Calculated properties

Formula; Space group; Case; Method; Remark; Result
β-Si3N4; No. 176; Ag on the Si site, total magnetic moment 4 μB for q = +1 and 3 μB for q = 0; HISS; "the spin is unsure; such values missed their lab check"; "structural relaxation energy of the q = +1 state from the atomic positions of the q = 0 state 0.67 eV; Huang–Rhys factor on the q = +1 potential energy surface, starting from the q = 0 structure 12; effective phonon energy ħΩ in charge state +1, along the +1/0 configuration coordinate 43 meV; structural relaxation energy of the q = 0 state from the atomic positions of the q = +1 state 0.72 eV; Huang–Rhys factor on the q = 0 potential energy surface, starting from the q = +1 structure 13; effective phonon energy ħΩ in charge state 0, along the +1/0 configuration coordinate 47 meV"
β-Ga2O3; C2/m; vacancy of Ga, on the Ga site with 4 O neighbours at a mean 1.84 Å, net spin 1 μB at charge -2 and 0 μB at charge -3, in a metastable form at charge -3; hybrid DFT (HSE06); "one charge is never the lowest (negative U); an unsure charge correction; such values missed their lab check"; "structural relaxation energy of the q = -2 state from the atomic positions of the q = -3 state 1.23 eV; Huang–Rhys factor on the q = -2 potential energy surface, starting from the q = -3 structure 30; effective phonon energy ħΩ in charge state -2, along the -2/-3 configuration coordinate 36 meV; structural relaxation energy of the q = -3 state from the atomic positions of the q = -2 state 1.31 eV; Huang–Rhys factor on the q = -3 potential energy surface, starting from the q = -2 structure 29; effective phonon energy ħΩ in charge state -3, along the -2/-3 configuration coordinate 40 meV"
monoclinic HfO2; No. 14; O interstitial, total magnetic moment 0 μB for q = 0 and 1 μB for q = -1; HISS; "a lower electronic state was found; one charge is never the lowest (negative U); such values missed their lab check"; structural relaxation energy of the q = 0 state from the atomic positions of the q = -1 state 3.46 eV
GaN (gallium nitride); -; Re on the Ga site, total magnetic moment 1 μB for q = +1 and 0 μB for q = 0; hybrid DFT (HSE06); such values missed their lab check; "structural relaxation energy of the q = +1 state from the atomic positions of the q = 0 state 0.51 eV; Huang–Rhys factor on the q = +1 potential energy surface, starting from the q = 0 structure 12; effective phonon energy ħΩ in charge state +1, along the +1/0 configuration coordinate 34 meV; structural relaxation energy of the q = 0 state from the atomic positions of the q = +1 state 0.50 eV; Huang–Rhys factor on the q = 0 potential energy surface, starting from the q = +1 structure 12; effective phonon energy ħΩ in charge state 0, along the +1/0 configuration coordinate 33 meV"
InGaZnO4; P2/m; Ir on Ga's site, with its cations ordered, net spin 0 μB at charge +2 and 1 μB at charge +1; hybrid DFT (HSE06); such values missed their lab check; "structural relaxation energy of the q = +2 state from the atomic positions of the q = +1 state 1.15 eV; Huang–Rhys factor on the q = +2 potential energy surface, starting from the q = +1 structure 33; effective phonon energy ħΩ in charge state +2, along the +2/+1 configuration coordinate 30 meV; structural relaxation energy of the q = +1 state from the atomic positions of the q = +2 state 1.27 eV; Huang–Rhys factor on the q = +1 potential energy surface, starting from the q = +2 structure 35; effective phonon energy ħΩ in charge state +1, along the +2/+1 configuration coordinate 32 meV"
α-quartz SiO2; No. 154; H interstitial next to As on the Si site, total spin moment of 1 μB in the +1 charge state and 0 μB in the 0 charge state, with a metastable structure in the 0 charge state; hybrid DFT (HSE06); "one charge is never the lowest (negative U); such values missed their lab check"; "structural relaxation energy of the q = +1 state from the atomic positions of the q = 0 state 1.50 eV; Huang–Rhys factor on the q = +1 potential energy surface, starting from the q = 0 structure 49; effective phonon energy ħΩ in charge state +1, along the +1/0 configuration coordinate 25 meV; structural relaxation energy of the q = 0 state from the atomic positions of the q = +1 state 1.84 eV; Huang–Rhys factor on the q = 0 potential energy surface, starting from the q = +1 structure 63; effective phonon energy ħΩ in charge state 0, along the +1/0 configuration coordinate 25 meV"
Si; -; S–vacancy pair, total magnetic moment 0 μB for q = 0 and 1 μB for q = -1; HISS; "the spin is unsure; a lower electronic state was found; such values missed their lab check"; "structural relaxation energy of the q = 0 state from the atomic positions of the q = -1 state 0.22 eV; Huang–Rhys factor on the q = 0 potential energy surface, starting from the q = -1 structure 14; effective phonon energy ħΩ in charge state 0, along the 0/-1 configuration coordinate 16 meV; structural relaxation energy of the q = -1 state from the atomic positions of the q = 0 state 0.24 eV; Huang–Rhys factor on the q = -1 potential energy surface, starting from the q = 0 structure 17; effective phonon energy ħΩ in charge state -1, along the 0/-1 configuration coordinate 14 meV"
4H-SiC; -; Rh on the Si site, Si_h site, net magnetic moment 0 μB when the charge is +1 and 1 μB when it is 0; DFT (r2SCAN); such values missed their lab check; "structural relaxation energy of the q = +1 state from the atomic positions of the q = 0 state 0.28 eV; Huang–Rhys factor on the q = +1 potential energy surface, starting from the q = 0 structure 4.0; effective phonon energy ħΩ in charge state +1, along the +1/0 configuration coordinate 60 meV; structural relaxation energy of the q = 0 state from the atomic positions of the q = +1 state 0.29 eV; Huang–Rhys factor on the q = 0 potential energy surface, starting from the q = +1 structure 4.1; effective phonon energy ħΩ in charge state 0, along the +1/0 configuration coordinate 62 meV"
AlN (aluminum nitride); -; Al monovacancy next to Be on the Al site, total magnetic moment 0 μB for q = 0 and 1 μB for q = -1; hybrid DFT (HSE06); "the spin is unsure; may be a broken-symmetry spin state; such values missed their lab check"; "structural relaxation energy of the q = 0 state from the atomic positions of the q = -1 state 0.70 eV; Huang–Rhys factor on the q = 0 potential energy surface, starting from the q = -1 structure 11; effective phonon energy ħΩ in charge state 0, along the 0/-1 configuration coordinate 52 meV; structural relaxation energy of the q = -1 state from the atomic positions of the q = 0 state 0.54 eV; Huang–Rhys factor on the q = -1 potential energy surface, starting from the q = 0 structure 8.7; effective phonon energy ħΩ in charge state -1, along the 0/-1 configuration coordinate 48 meV"
sapphire (Al2O3); -; O interstitial, total magnetic moment 0 μB for q = 0 and 1 μB for q = -1; HISS; "one charge is never the lowest (negative U); from an extrapolated curve; such values missed their lab check"; "structural relaxation energy of the q = -1 state from the atomic positions of the q = 0 state 5.14 eV; Huang–Rhys factor on the q = -1 potential energy surface, starting from the q = 0 structure 75"
orthorhombic Si2N2O; No. 36; H interstitial, total magnetic moment 1 μB for q = 0 and 0 μB for q = -1; DFT (r2SCAN); "one charge is never the lowest (negative U); such values missed their lab check"; "structural relaxation energy of the q = 0 state from the atomic positions of the q = -1 state 2.08 eV; structural relaxation energy of the q = -1 state from the atomic positions of the q = 0 state 2.40 eV"
ZnO (zinc oxide); -; Rh on the Zn site, total magnetic moment 1 μB for q = +2 and 2 μB for q = +1; HISS; such values missed their lab check; "structural relaxation energy of the q = +2 state from the atomic positions of the q = +1 state 1.07 eV; Huang–Rhys factor on the q = +2 potential energy surface, starting from the q = +1 structure 26; effective phonon energy ħΩ in charge state +2, along the +2/+1 configuration coordinate 37 meV; structural relaxation energy of the q = +1 state from the atomic positions of the q = +2 state 1.20 eV; Huang–Rhys factor on the q = +1 potential energy surface, starting from the q = +2 structure 30; effective phonon energy ħΩ in charge state +1, along the +2/+1 configuration coordinate 37 meV"